rev-vdW-DF2 gives Pd substitutional at the Se site of freestanding single-layer 2H-MoSe₂ (remark: a lower bound, as the guest's own compounds aren't counted; not checked against measurements) an energy of formation when neutral, molybdenum-rich, taking palladium from its fcc crystal of 1.52 eV and an energy of formation when neutral, selenium-rich, taking palladium from its fcc crystal of 2.44 eV.
HSE06 gives (SH)_Se in free-standing monolayer 2H-WSe₂ (remark: not checked against measurements) a formation energy when neutral (from α-S, H2 gas and solid Se) of 1.10 eV.
rev-vdW-DF2 predicts that free-standing single layer of 1T-PtSe₂ with one Se atom missing (remark: depends on the cell's size; not checked against measurements) has an E_f(q = 0), referenced to bulk Se of 1.83 eV, a ΔEf, neutral charge state, Pt-rich conditions of 1.39 eV and a ΔEf, neutral charge state, Se-rich conditions of 1.83 eV.
r²SCAN+rVV10 predicts that Sc substitutional at the W site of freestanding single-layer 2H-WS₂ (remark: a lower bound, as the guest's own compounds aren't counted; not checked against measurements) has an E_form (neutral, W-rich, hcp Sc reservoir) of 0.00 eV and an E_form (neutral, S-rich, hcp Sc reservoir) of -2.55 eV.
HSE06 gives Co substitutional at the Mo site of freestanding single-layer 2H-MoS₂ (remark: a hybrid suits the metal reservoir poorly; a lower bound, as the guest's own compounds aren't counted; not checked against measurements) an E_form (neutral, Mo-rich, hcp Co reservoir) of 4.47 eV and an E_form (neutral, S-rich, hcp Co reservoir) of 1.55 eV.
r²SCAN+rVV10 gives O substitutional at the Te site of freestanding single-layer 2H-MoTe₂ (remark: not checked against measurements) a neutral defect formation energy referenced to O₂ gas and solid Te of -1.85 eV.
rev-vdW-DF2 gives a vacancy of N beside a vacancy of N in free-standing monolayer h-BN (remark: depends on the cell's size; not checked against measurements) a neutral-state formation energy with gaseous N₂ as the reference phase of 12.01 eV, a ΔEf, neutral charge state, B-rich conditions of 6.91 eV and a ΔEf, neutral charge state, N-rich conditions of 12.01 eV.
HSE06 gives S-substitutional C in freestanding ML GaS (remark: not checked against measurements) a formation energy when neutral (from graphite and α-S) of 4.48 eV.
rev-vdW-DF2 gives Se-substitutional F in freestanding ML InSe (remark: its spin or shape changed in this method; not checked against measurements) a neutral defect formation energy referenced to F₂ gas and solid Se of -1.45 eV.